DFT results

[G0W0 with the Bethe-Salpeter equation (from r2SCAN)] KNbO2 in P-6m2, no. 187 (remark: estimated for the indirect exciton, with the direct one at 2.08 eV): computed optical gap by G0W0 and the Bethe-Salpeter equation = 1.68 eV